When the B-H pair (B_Al–H_i) in AlN (charge -1, atom: Al with 1 H at 1.83 Å, 4 N at 1.90 to 1.92 Å and 1 B at 2.47 Å, 1.8 Å from the defect) is calculated with r2SCAN ΔSCF (remark: such values missed their lab check, which had only other elements), the Al 2p core-level shift relative to the perfect crystal is -0.42 eV, the initial-state contribution to the Al 2p core-level shift relative to the perfect crystal is -0.36 eV and the final-state term of the Al 2p CLS (referenced to the defect-free bulk) is -0.06 eV.